Simulation summary

MnCoGe2 in C2/m / LDA (remark: doubtful: it includes the strain energy of another functional's geometry) / E_form: -0.20 eV atom⁻¹
FeNiGeSi in P21, monoclinic / PBE / E_form: -0.31 eV atom⁻¹
PtNiSi2 in Pmn21, orthorhombic / PET-OMat-S (machine-learned potential) / E_form: -0.55 eV atom⁻¹
ordered InSe0.75S0.25 in P21, monoclinic / PET-MAD-S 1.6 (machine-learned potential) (remark: doubtful: it relaxed to a cell whose proportions differ from the given one's by over 8%) / E_form: -0.66 eV atom⁻¹
Ni3Sn2 in Pnma / PET-OMat-S (machine-learned potential) / E_form: -0.26 eV atom⁻¹ [lab value: Ni3Sn2 (γ): formation enthalpy = -192.3 kJ/mol]
PtPdNi2Si2 in P3m1, trigonal / PBEsol (remark: doubtful: it includes the strain energy of another functional's geometry) / E_form: -0.49 eV atom⁻¹
KNi2In9 in P6/mmm, hexagonal / PBE / E_form: -0.13 eV atom⁻¹
cubic potassium tetrahydridoborate in F-43m, cubic / MACE-MPA-0 (machine-learned potential) / E_form: -0.47 eV atom⁻¹ [lab value: formation enthalpy = -227 kJ/mol, or -0.392 eV/atom (cubic, 298 K)]
In3AlSb2P2 in Pmm2 / MACE-MPA-0 (machine-learned potential) / E_form: -0.18 eV atom⁻¹
monoclinic GaAlO3 in C2/m, monoclinic / SevenNet-l3i5 (machine-learned potential) / E_form: -2.41 eV atom⁻¹
NbW2MoS8 in P-6m2, hexagonal / optB88-vdW / E_form: -1.14 eV atom⁻¹
ordered Al0.5Ga1.5O3 in Cm, monoclinic / revPBE (remark: doubtful: it includes the strain energy of another functional's geometry) / E_form: -1.87 eV atom⁻¹
niobia in Cmcm, orthorhombic / r2SCAN (remark: doubtful: it includes the strain energy of another functional's geometry) / E_form: -2.89 eV atom⁻¹ [lab value: Nb2O5 (α, P2/m): formation enthalpy = -1902 kJ/mol, or -2.8162 eV/atom (298 K)]
Ta3Nb2VN6 in P321, trigonal / vdW-DF-cx (remark: doubtful: it includes the strain energy of another functional's geometry) / E_form: -1.36 eV atom⁻¹
YCuZn2 in Fm-3m, cubic / PW91 / E_form: -0.28 eV atom⁻¹
Zr6GaTe2 in P-62m, hexagonal / PBE (remark: doubtful: it includes the strain energy of another functional's geometry) / E_form: -0.61 eV atom⁻¹